Calculated properties

InS in Pnnm, temperature: 300, bands: hse06, carriers: electrons, doping: 19 | AMSET without the carriers' screening of phonons (r2SCAN's bands fitted to HSE06's, with spin-orbit coupling) | AMSET-predicted Seebeck coefficient α at room temperature for 10¹⁹ cm⁻³ electron doping: -216 μV/K | (S²σ)_max (n-type, T = 300 K, AMSET): 4.4 μW/(cm K²) | peak n-type thermoelectric power factor S²σ at room temperature along the most favorable axis, from AMSET: 6.6 μW/(cm K²) | n-type power factor anisotropy at room temperature (AMSET, best-axis peak over worst-axis value at the same doping): 2.5 | peak dimensionless figure of merit for electron carriers at room temperature with an assumed phonon thermal conductivity κ_ph: 0.12
orthorhombic indium gallium aluminum nitride InGa12AlN14 in #25 | DFT-r2SCAN | ρ_calc: 6.02 g/cc | energy relative to the most stable decomposition products: 23 meV per atom | cohesive energy per atom: 4.49 eV atom⁻¹
Pt3Zn2Ga in Pmmm | optB86b-vdW | formation enthalpy: -0.56 eV atom⁻¹
orthorhombic intermetallic Ti2Zn3Al3 in #47 | DFT-PBEsol | ρ_calc: 5.26 g/cc | energy relative to the most stable decomposition products: -4 meV per atom | D(E_F): 0.39 per eV per atom
Cs2Au3 in Immm | r2SCAN+rVV10 | atomic volume: 30.7 A^3/atom
cubic barium iridium oxide Ba4Ir6O19 in #197 | DFT-r2SCAN | atomic volume: 14.5 A^3/atom
tetragonal cesium manganese hydride Cs3MnH5 in #140 | HSE06 with independent particles | constringence from HSE06 hybrid-functional bands: 19.0 | ε_∞ (HSE06-IPA): 2.96 | α_HSE06(193 nm): 49.73 per μm
orthorhombic intermetallic SmReCo(011) slab in #74 | DFT-r2SCAN (remark: perhaps lowered by a distortion) | surface energy per unit area: 1.95 J/m^2
tetragonal Ir2Zr2GeTe in #115 | DFT-PBEsol | B_0: 163 GPa
gamma-In2Se3 | DFT-HSE06 | calculated energy gap: 1.95 eV; vs expt.: band gap = 1.81 eV (γ)
tetragonal mercury cadmium zinc telluride Hg2Cd2ZnTe5 in #119 | r2SCAN+rVV10 | lattice contribution to the thermal conductivity along a at room temperature (Boltzmann transport, r2SCAN functional): 0.86 W/(m·K) | BTE-calculated b-direction phonon thermal conductivity κ_ph at room temperature in r2SCAN: 0.86 W/(m·K) | lattice thermal conductivity κ_L in the c direction at room temperature from the phonon BTE with the r2SCAN functional: 0.52 W/(m·K) | MFP below which phonons contribute 50% of κ_lat at room temperature (r²SCAN, BTE): 7.6 nm | direction-averaged phonon thermal conductivity of the isotopically pure crystal at room temperature from the Boltzmann transport equation with r2SCAN: 0.76 W/(m·K) | fractional four-phonon contribution to the inverse lifetime of heat-carrying phonons at room temperature from Boltzmann transport theory at the r2SCAN level: 37.9 %
orthorhombic beryllium gallium oxide Be2Ga2O5 in #46 | DFT-r2SCAN | maximum thickness-mode coupling k_t² for longitudinal bulk acoustic waves: 6.7 % | d_33,max: 16.7 pC/N | highest longitudinal piezoelectric stress constant: 1.61 C m⁻² | largest thin-film transverse piezoelectric coefficient e31,f: 2.22 C m⁻² | highest longitudinal piezoelectric g constant: 101.8 mV m/N | largest ratio of the squared effective piezoelectric coefficient e31,f to the absolute permittivity: 38.2 GPa
rhombohedral scandium titanium hydride ScTiH4 in #166 | rev-vdW-DF2 | formation enthalpy: -0.60 eV atom⁻¹
cubic titanium tantalum carbide Ti7TaC8 in #225 | DFT-r2SCAN | shear modulus μ: 208 GPa | Young's modulus: 498 GPa
orthorhombic beryllium vanadium fluoride BeVF4 in #63, temperature: 300 | Boltzmann equation in PET-OMat, on a structure that the potential relaxed and DFT didn't | isotropic average of the lattice thermal conductivity κ_l at room temperature from MLP-based BTE calculations: 8.42 W/(m·K) | phonon thermal conductivity in the direction of highest conductivity at room temperature from Boltzmann transport calculations with an ML potential: 9.87 W/(m·K) | lattice thermal conductivity along the least conductive direction at room temperature (BTE, machine-learned potential): 7.03 W/(m·K) | κ_L,max/κ_L,min at room temperature (MLIP, BTE): 1.40 | isotropic average of κ_l at room temperature in the absence of isotopic disorder (MLFF-based Boltzmann transport calculation): 8.42 W/(m·K) | mode-averaged relative phonon linewidth ⟨Γ/ω⟩ (MLFF + BTE, 300 K): 1.80 %
orthorhombic NiO2H in #62 | r2SCAN+U | ρ_calc: 4.91 g/cc | energy relative to the most stable decomposition products: 31 meV per atom | D(E_F): 0.05 per eV per atom; vs expt.: NiO2H (β): density = 4.68 g/cm³